First-principles data

compound  symmetry  method  transverse speed of sound in a polycrystal [km/s]  elastic Debye temperature [K]
Mg3ScAlSiO8  Cm  MACE-MPA-0+D3(BJ) (machine-learned potential)  4.439  676.9
TiV3B4  Cm  MACE-MPA-0 (machine-learned potential)  5.986  932.2
Ba2SnPb3Te6  Cm  PET-MAD-S 1.6 (machine-learned potential)  1.756  174.0
ZrTaCoNi3  R3m  PET-OMat-S (machine-learned potential)  2.564  361.0
LuSc3HfN4  Cm  PET-OMat-S (machine-learned potential)  3.877  537.0
CoPt3Al4  R3  r2SCAN  2.570  356.8
Rh2Co3Ni  P3m1  PBEsol  3.338  489.1
Zr3VMo2Ge4  Amm2  r2SCAN  3.474  446.7
Li2CaI4  C2/m  PBEsol  1.168  118.8
Zr4PdPt3Ge4  Pm  MACE-MPA-0 (machine-learned potential)  2.717  348.8
Sr2CdPAs  Cmc21  PBEsol  2.448  269.4
Sc6GeTe4S  C2/m  PET-OMat-S (machine-learned potential)  2.453  283.2
NaTiAlTaO6  R3  SevenNet-0 (machine-learned potential)  3.337  485.7
Ta5VFeIr  Pmm2  r2SCAN  2.737  360.8
La2In2Zn2TeSe5  Pm  r2SCAN  1.639  170.8
AlInB4SbAs5  Cm  PET-OMAD-S (machine-learned potential)  3.197  405.8